When a 5-atom Re cluster on bare cubic TaN(100), distorted (unreacted with the surface) is calculated with r2SCAN+rVV10 (remark: this method missed its lab check; rests on an intact structure that is metastable against reacting with the surface; the program warned about an electronic state; the slab's magnetism may be an artefact; a soft, vacancy-free slab, unlike the real crystal; the flat form isn't level), the ΔE(upright or heaped − flat-lying) is -0.88 eV.
When one CO2 molecule in amorphous TiSi2O6 (at one cell's bottleneck, in a ring of 1 Ti, 7 Si and 8 O atoms, centred 1.98 Å from the nearest atom of the undisturbed glass, closest contact C to O 2.42 Å, at the transition state) is calculated with r2SCAN+rVV10 (remark: a learned potential made the glass; for the intact gas, which may also react with the glass), the highest harmonic normal-mode frequency of the gas species with the glass network fixed is 2400 cm^-1, the harmonic wavenumber ν̃ of the 2nd highest guest mode in a rigid glass matrix is 1340 cm^-1, the 3rd highest harmonic frequency from the guest-only partial Hessian is 630 cm^-1, the rigid-host harmonic frequency ω of guest mode 4 (in descending order of frequency) is 580 cm^-1, the rigid-host harmonic frequency ω of guest mode 5 (in descending order of frequency) is 270 cm^-1 and the rigid-host harmonic frequency ω of guest mode 6 (in descending order of frequency) is 250 cm^-1.
When the etch step (*N)2Si(OH)2 + HF(g) → (*N)SiF(OH)2 + *NH (HF breaking the Si-N back bond; once the site has reacted with 1 H2O; the site also has a dative bond to *NH2) on β-Si3N4(0001) with NH2 and NH coverages of 6.0 and 6.0 nm⁻² (1.50 nm² surface cell) is calculated with r2SCAN+rVV10 (remark: includes the relief of any strain from the step before; other bonds change too; charges from the smooth valence density), the overall Bader (AIM) charge on the atoms of gas-phase origin with the products adsorbed on the surface is -0.40 e.
When the aqueous conversion of [TiCl2(OH)2(H2O)2]⁻ (distorted octahedral, doublet) to [TiCl2(OH)2]⁻ (tetrahedral, doublet) (water gained or lost referenced to the liquid) is calculated with r2SCAN-D4/SMD//B3LYP-D4 with no outer waters (remark: not checked against measurements), the standard Gibbs energy change at 25 °C is 9.2 kJ/mol.